Computed values

Within DFT (PBEsol), tetragonal Ni6AlSi (nickel aluminum silicide) [P4/mmm] is found to have a net magnetic moment μ of 0.07 Bohr magnetons per atom.
tetragonal Fe5S4 (iron sulfide) [I4/m] was studied in vdW-DF-cx, where its net magnetic moment μ equals 1.50 Bohr magnetons per atom.